At the HISS level, a defect pair of Si at the Hf position and W at the Hf position in monoclinic hafnium oxide [P21/c] (μ_tot(q = +1) = 1 μB, μ_tot(q = 0) = 2 μB, q = +1 in a metastable atomic configuration) (remark: the host also self-traps holes; such values missed their lab check) shows an emission width at 0 K (hole capture at charge 0) of 0.54 eV.